When tetragonal Y3Ni4B4C3 [I4/mmm] is calculated with r2SCAN, for the best-conducting or the mean polarisation (remark: above a zero of ε1 at 1.38 eV that is too damped to count), the lowest plasmon energy ħω_p (highest-conductivity or averaged polarization) is 18.90 eV.
We ran DFT (r2SCAN) on the (023) surface of YSc2S4 [Cmcm] and found that its surface energy σ is 0.73 J/m².